{"formula": "gallium dangling bond back-bonded to three nitrogen atoms near the interface of SiO2 on polar GaN faces", "case": "0.7 Å into the GaN from interface 1, the Ga face, (0001), of GaN against SiO2, total charge 0, reaction: among the atoms of Ga• + HCl, a step that breaks O-H and forms Ga-Cl", "xc": "r2SCAN", "remark": "one path at one site in one model; the products have a lower arrangement; not checked against measurements", "energy of reaction (final minus initial state) [eV]": 0.89}
{"formula": "anatase phase of TiO2", "case": "coherently strained (112) film, biaxial ε∥ = +2%, C2/c symmetry", "xc": "G0W0@PBEsol on r²SCAN+rVV10 geometries", "remark": "not checked against measurements", "computed band gap [eV]": 3.8}
{"formula": "process IrF3Cl(g) + e⁻ → IrF2Cl(g) + F⁺(g) + 2e⁻", "xc": "CCSD(T)//ωB97X-D3(BJ)", "remark": "not checked against measurements", "thermodynamic threshold (T = 0 K) [eV]": 20.73}
{"formula": "180° domain wall on the (10-10) plane in wurtzite MgTe", "case": "(10-10) inversion domain boundary, IDB* structure, εxx = εyy = -3% with z ∥ c", "xc": "LDA on r²SCAN+rVV10 geometries", "remark": "not checked against measurements", "domain wall energy [mJ/m²]": 90.4, "domain-wall motion barrier per unit wall area [mJ/m²]": 208.2}
{"formula": "Ir(acac)3 adsorbed on Ir(211)", "case": "acac: acetylacetonate", "xc": "rev-vdW-DF2", "change in zero-point energy upon adsorption [eV]": -0.02, "net atoms-in-molecules (AIM) charge of the adsorbate [e]": 0.06, "work function change upon adsorption at one adsorbate per 1.82 nm² [eV]": -1.65, "harmonic ν_max of the adsorbate [cm^-1]": 3111}
{"formula": "C", "sg": "Fd-3m", "case": "interstitial Si, neutral, 2 unpaired electrons, 1e20 defects/cm³", "xc": "HSE06 (partly with r²SCAN force constants) + T-matrix and Boltzmann transport", "remark": "the same calculation in r2SCAN missed its lab check; leaves out scattering by the defect's spin or reorientation; from a small supercell, whose images affect the defect strongly", "phononic thermal conductivity kph at 200 K [W/(m K)]": 1190, "phononic thermal conductivity kph at 400 K [W/(m K)]": 484, "phononic thermal conductivity kph at 600 K [W/(m K)]": 402}
{"formula": "amorphous MoO3 with 4.1 OH per nm² (a model of molybdenum's native oxide)", "case": "MoCl5 adsorbed on a full inhibitor layer of 3-hexyne (bound by hexyne + H* → C6H11*; 2.7 per nm²), 1.46 nm² cell", "xc": "r²SCAN+rVV10", "remark": "not checked against measurements; one patch of a glass that a learned potential made", "adsorption energy for molecular (undissociated) adsorption, negative if favorable [eV]": -0.87}
{"formula": "(In, Ta)-codoped t-ZrO2 (P42/nmc) with dopants on 3.12% and 3.12% of cation sites, respectively", "case": "cell and ions relaxed to zero stress, single Zr30InTaO64 SQS cell", "xc": "r²SCAN+rVV10", "ECN(O)": 3.3, "average bond length of O [Å]": 2.146}
{"formula": "bare Ru(0001)", "case": "reaction [C5H7O2]* + HfCp2Cl2 → Cl* + [C5H7O2]Hf(C5H5)2Cl* (HfCp2Cl2 = dichlorobis(cyclopentadienyl)hafnium) at a full inhibitor layer of acetylacetone (enol) (bound by Hacac → C5H7O2* + ½ H2; 2.5 per nm²), 1.57 nm² cell", "xc": "rev-vdW-DF2//r²SCAN+rVV10", "remark": "not checked against measurements", "ΔE_rxn (separated reactants → adsorbed products) [eV]": -1.05}
{"formula": "one Pb atom on free-standing pristine hexagonal bilayer SiO2", "case": "where it lands", "xc": "r²SCAN+rVV10", "Bader effective charge of Pb, positive for electron loss [e]": 0.03, "Hirshfeld-partitioned spin magnetization on Pb [μ_B]": 1.83, "spin moment of the whole cell (N↑ − N↓) [μ_B]": 2, "shortest Pb–O distance d_min [Å]": 2.80}
{"formula": "amorphous InGaZnO_x (In/Ga/Zn molar ratio 2/1/1)", "case": "O atom (bonded to 1 In and 3 Zn; 3.09 Å from the defect) at an O vacancy holding one H (charge +1; as H on metal; the missing O was bonded to 3 In and 1 Zn; nearest metals Zn at 1.9 Å, In at 2.2 Å, In at 2.4 Å, In at 2.6 Å and In at 3.5 Å)", "xc": "r2SCAN", "remark": "not checked against measurements; a learned potential made the glass; without the cell's charged background, about 0.2 eV higher per unit of positive charge; with the core hole its sign may differ", "initial-state O 1s binding energy relative to the average for oxygen in the defect-free film [eV]": 0.22, "initial-state contribution to the O 1s binding energy shift, referenced to the same atom with no defect present [eV]": -0.28}
{"formula": "the reaction cyclo[C(CH2CH3)CH2CH2CH2CH2]* → cyclo[C(CH2CH3)CH2CH2CH2CH]* + H* on δ-Ni2Si(100)", "xc": "non-spin-polarized r²SCAN+rVV10//rev-vdW-DF2 in VASP", "remark": "the same calculation in rev-vdW-DF2 missed its lab check; these minima needn't be the lowest", "forward barrier height from the neighbouring reactant-side minimum to the transition state [eV]": 0.019, "reverse Ea from the product-side minimum next to the TS [eV]": 0.167}
{"formula": "fluorine-on-oxygen substitutional defect in InGaZnO4 (amorphous, 270 K/ps cooling)", "case": "on the oxygen site formerly bound to gallium at 1.84 Å, zinc at 1.98 and 2.15 Å and indium at 2.20 Å, Fermi energy at the conduction band edge, with respect to ½F2 and ½O2", "xc": "HSE06", "remark": "a learned potential made the glass; not checked against measurements; one site in one model", "formation energy of the defect in the +1 charge state [eV]": -0.35, "formation energy of the defect in the -1 charge state [eV]": 0.45}
{"formula": "isolated neutral Li–Au atom pair", "case": "different orbitals for different spins, lowest state found", "xc": "scalar-relativistic r²SCAN", "S² expectation value at an internuclear distance of 0.9 Å": 0.00, "S² expectation value at an internuclear distance of 1 Å": 0.00, "S² expectation value at an internuclear distance of 1.1 Å": 0.00, "S² expectation value at an internuclear distance of 1.2 Å": 0.00, "S² expectation value at an internuclear distance of 1.3 Å": 0.00, "S² expectation value at an internuclear distance of 1.4 Å": 0.00}
{"formula": "amorphous In-Ga-Zn oxide (In:Ga:Zn = 5:1:3)", "case": "O atom (bonded to 2 In, 1 Ga and 1 Zn; 2.43 Å from the defect) at an O vacancy holding one H (charge +1; as H on metal; the missing O was bonded to 1 Ga and 2 Zn; nearest metals Ga at 1.8 Å, Zn at 2.0 Å, Zn at 2.3 Å, Zn at 2.9 Å and Zn at 3.2 Å)", "xc": "LAK on r²SCAN geometries", "remark": "such values missed their lab check; a learned potential made the glass", "¹⁷O quadrupolar coupling constant C_Q [MHz]": -2.72}
{"formula": "AlMe2Cl adsorbed on AlN(0001), with three F for every four top Al atoms", "case": "coverage 1.00 per nm², intact", "xc": "rev-vdW-DF2//r²SCAN+rVV10", "remark": "not checked against measurements; the slab has an unscreened polarization field; counts from the monomer, though the vapour can be largely dimers; at best metastable, as a reacted form is lower in r2SCAN+rVV10; a bond of the surface opens", "adsorption energy (negative if bound) [eV]": -2.81}
{"formula": "S-decorated O vacancy near the interface of amorphous Al2O3 on amorphous InGaZnO4", "case": "in the amorphous Al2O3, 0.4 Å away from interface 2", "xc": "TASK", "remark": "one site in one model; one charge is only metastable; the glass itself may hold the carrier; the defect moves or rebonds away from this site; includes a wider rearrangement of the stack; the same calculation in HSE06 missed its lab check", "Et − Ev (+3/+2), a-InGaZnO4 [eV]": -0.48}
{"formula": "restructured a-Al2O3 with OH groups after adsorption of 7.2 HCl molecules per nm²", "case": "reaction HCl(g) → HCl(surface, split or whole), 1.11 nm² slab cell", "xc": "r²SCAN+rVV10", "remark": "not checked against measurements; a rebuilt layer, which a real surface needn't reach; one patch of a glass that a learned potential made", "mean ΔE_rxn from zero up to this coverage [eV]": -0.90, "mean energy of reaction for raising the coverage from 5.4 per nm² to this value [eV]": -0.40}
{"formula": "p-OSG (SiCOH) with 2 CH3 per 3 Si (cell composition Si27C18O45H54)", "case": "reaction Si-CH3 + HF → Si-F + CH4 of one molecule with one Si-CH3 bond, at one 1.84 Å bond picked for a low transition state, with the attacked Si bonded to O at 1.62, O at 1.62, O at 1.63 and C at 1.84 Å, and the leaving C to H at 1.09, H at 1.10, H at 1.10 and Si at 1.84 Å at angles of 110°, 111° and 111° to the bond", "xc": "rev-vdW-DF2 on r²SCAN+rVV10 geometries", "remark": "the same calculation in r2SCAN+rVV10 missed its lab check on reaction energies; the glass is a bond-switching model", "ΔE_rxn (vs. free molecule + empty glass, by-product removed to the gas phase, negative = favourable) [eV]": -1.42}
{"formula": "reaction CHNH* → CNH* + H* on Si-terminated ZrSi2(021) (axes c < a < b)", "xc": "r²SCAN+rVV10//rev-vdW-DF2", "remark": "the same calculation in rev-vdW-DF2 missed its lab check", "activation energy from the adsorbed reactant [eV]": 1.07}
{"formula": "RP-phase Ba2ZrO4", "case": "SG I4/mmm, σij = 0", "xc": "r²SCAN+rVV10", "remark": "not checked against measurements; functionals give different space groups", "effective co-ordination number of zirconium": 6, "largest deviation of Zr from its ideal lattice site [Å]": 0.00, "largest deviation of O from its ideal lattice site [Å]": 0.04}
{"formula": "process ScCl3(AsH3)(g) + e⁻ → ScCl2(AsH3)(g) + Cl⁺(g) + 2e⁻", "xc": "PBE0-D3(BJ)//ωB97X-D3(BJ)", "remark": "not checked against measurements", "thermodynamic threshold (T = 0 K) [eV]": 18.17}
{"formula": "monoclinic ZrO2", "sg": "P21/c", "case": "substitutional Cu impurity at the Zr site, charge +1, spin 1, about C1 symmetry, nucleus: O with 3 Zr at 2.04 to 2.19 Å, 2.85 Å from the atom with the most spin", "xc": "HSE06", "remark": "a lower, rearranged state exists", "l = 1 component of the spin population in the atom's PAW sphere [electrons]": 0.023}
{"formula": "zinc-blende GaP", "sg": "F-43m", "case": "vanadium (V, which isn't a vacancy) on Ga's site", "xc": "DD-RSH-CAM", "remark": "this method missed its lab check on levels", "zero-phonon energy for hole capture at a centre of charge -1 [eV]": 1.62, "reorganisation energy λ for hole capture by a centre of charge -1 [eV]": 0.23, "mean phonon energy ħω for hole capture at q = -1 [meV]": 31, "lower limit of the Huang-Rhys parameter for hole capture at q = -1": 7.4, "classical barrier height Eb for nonradiative h⁺ capture at q = -1 [eV]": 2.12, "PL peak position for radiative hole capture by the -1 charge state [eV]": 1.39}